DFT results

Al3Ni4 (space group R-3) by r²SCAN => ΔHf -0.59 eV atom⁻¹
NaO4V2 (space group Pmm2) by r²SCAN+U => ΔHf -2.40 eV atom⁻¹
LTO La2NiO4 by GGA-PBE => ΔHf -2.60 eV atom⁻¹
Fe2CuBe3 (space group C2/m) by r²SCAN => ΔHf -0.03 eV atom⁻¹
dibarium ferrite (space group Imma) by r²SCAN => ΔHf -2.32 eV atom⁻¹
scandium fluoride (space group P6/mmm) by r²SCAN => ΔHf -4.25 eV atom⁻¹; vs experiment: ScF3 (Pm-3m): formation enthalpy -1629.2 kJ/mol, or -4.2214 eV/atom (298 K)
AuBiBr6 (space group P-1) by r²SCAN+rVV10 => ΔHf -0.49 eV atom⁻¹
ferric chloride (space group Fddd) by r²SCAN+U => ΔHf -1.04 eV atom⁻¹; vs experiment: FeCl3 (R-3): formation enthalpy -96.4 kcal/mol (291 K)
PoSe2 (space group P-3m1) by vdW-DF-cx => ΔHf -0.12 eV atom⁻¹
Fe4H3O8 (space group P1) by r²SCAN+U => ΔHf -1.39 eV atom⁻¹
Br5ClI2Nb2 (space group P1) by r²SCAN => ΔHf -1.00 eV atom⁻¹
Cl5Mn4N (space group I-4) by r²SCAN+U => ΔHf -1.20 eV atom⁻¹